DFT results

When Zr<sub>4</sub>Nb<sub>2</sub>In<sub>3</sub>C<sub>3</sub> [C2/c, #15] is calculated with DFT-r2SCAN, the (ρλ)_max (worst transport axis) is 39.8 ×10⁻¹⁶ Ω m².

We ran r²SCAN+rVV10 on SrCaNiZn [R3m] and found that its (ρλ)_max (worst transport axis) is 19.2 ×10⁻¹⁶ Ω m².

When Sr<sub>2</sub>AuZn<sub>2</sub> [Amm2, #38] is calculated with DFT-r2SCAN, the (ρλ)_max (worst transport axis) is 14.7 ×10⁻¹⁶ Ω m².

We ran DFT-r2SCAN on Hf3SiN [Cmcm] and found that its (ρλ)_max (worst transport axis) is 33.0 ×10⁻¹⁶ Ω m².

When Y<sub>2</sub>IrCuC [P4/mmm, #123] is calculated with DFT-r2SCAN, the (ρλ)_max (worst transport axis) is 21.6 ×10⁻¹⁶ Ω m².

We ran DFT-r2SCAN on La<sub>11</sub>Ni<sub>4</sub>Sn<sub>6</sub> [C2/m, #12] and found that its (ρλ)_max (worst transport axis) is 162 ×10⁻¹⁶ Ω m².

When TiNi<sub>12</sub>Sn<sub>3</sub> [P4/mmm, #123] is calculated with DFT-r2SCAN, the (ρλ)_max (worst transport axis) is 35.6 ×10⁻¹⁶ Ω m².

When Pt<sub>3</sub>Cd [Cmmm, #65] is calculated with DFT-r2SCAN, the (ρλ)_max (worst transport axis) is 9.22 ×10⁻¹⁶ Ω m².

We ran DFT-r2SCAN on HfCu6Al [Pmm2] and found that its (ρλ)_max (worst transport axis) is 19.9 ×10⁻¹⁶ Ω m².

When YZrAu4Zn2 [P4/mmm] is calculated with DFT-r2SCAN, the (ρλ)_max (worst transport axis) is 11.7 ×10⁻¹⁶ Ω m².

We ran DFT-r2SCAN on Sr2PdZn4Si3 [P-4m2] and found that its (ρλ)_max (worst transport axis) is 36.2 ×10⁻¹⁶ Ω m².

We ran DFT-r2SCAN on Ag3Zn2 [C2/m] and found that its (ρλ)_max (worst transport axis) is 11.2 ×10⁻¹⁶ Ω m².